At the r2SCAN level, LiInS2 (P-4m2, tetragonal) shows an energy of formation of -1.1 eV/atom.
At the MS-PBEl level, TiVInC (P-3m1, trigonal) (remark: doubtful: it includes the strain energy of another functional's geometry) shows an energy of formation of -0.6 eV/atom.
At the AM05 level, Sc2ZnAl3 (R-3m, rhombohedral) shows an energy of formation of -0.5 eV/atom.
At the r2SCAN level, ordered CrIn0.5Ga0.5O3 (Pm, monoclinic) shows an energy of formation of -2.1 eV/atom.
According to PET-OMat-S (machine-learned potential), Zr4FeNi (P4/mmm, tetragonal) has an energy of formation of -0.2 eV/atom.
At the PBEsol level, Cs2ZrBr3Cl3 (P1) shows an energy of formation of -1.9 eV/atom.
According to AM05, Mg2Co3Ga (R-3m, rhombohedral) (remark: doubtful: it includes the strain energy of another functional's geometry) has an energy of formation of -0.1 eV/atom.
At the r2SCAN level, Si2GeAl (Cm, monoclinic) shows an energy of formation of 0.3 eV/atom.
At the PBEsol level, ordered In0.4Ga0.6As (I-4m2, tetragonal) shows an energy of formation of -0.2 eV/atom.
At the HSE06 level, ordered Ta2.5Nb0.5Rh (P-4m2, tetragonal) (remark: doubtful: it includes the strain energy of another functional's geometry) shows an energy of formation of -0.4 eV/atom.
At the MACE-MPA-0 (machine-learned potential) level, Ca5Bi2O2 (P4/mmm) shows an energy of formation of -1.8 eV/atom.
At the PBEsol level, MoSi3C4 (P3m1, trigonal) shows an energy of formation of 0.0 eV/atom.
At the PET-OMat-S (machine-learned potential) level, Co3NiGa4Ge4 (I-42m, tetragonal) (remark: not the ground state) shows an energy of formation of -0.2 eV/atom.
According to PBEsol, Hf6Mn3NiIr2 (Immm, orthorhombic) has an energy of formation of -0.5 eV/atom.
At the HSE06 level, Pb5S2Se3 (I4/mmm) shows an energy of formation of -0.6 eV/atom.
At the r²SCAN+D3(BJ)-ATM level, Ba2ScO3Cl (P4/nmm, tetragonal) shows an energy of formation of -3.4 eV/atom.
According to SevenNet-l3i5 (machine-learned potential), NaCO3 (R-3c, rhombohedral) has an energy of formation of -1.4 eV/atom.
At the PET-MAD-S 1.6 (machine-learned potential) level, ordered Ga0.2In0.8As0.6Sb0.4 (R3m, rhombohedral) shows an energy of formation of -0.3 eV/atom.
According to RPA@r²SCAN, Li2InO2F (P-3m1, trigonal) has an energy of formation of -2.3 eV/atom.
According to r2SCAN, V4GaC2As (P-6m2, hexagonal) has an energy of formation of -0.6 eV/atom.
At the HSE06 level, Al4BAs5 (R3m) (remark: doubtful: it includes the strain energy of another functional's geometry) shows an energy of formation of -0.4 eV/atom.
According to LDA, ordered Mg0.5Cd0.25Hg0.25Te (P3m1, trigonal) has an energy of formation of -0.5 eV/atom.
According to r2SCAN, B6PAs3Sb2 (P3m1, trigonal) has an energy of formation of 0.1 eV/atom.
At the PBEsol level, ordered Ta0.5Nb0.5Au (P4/mmm, tetragonal) shows an energy of formation of -0.1 eV/atom.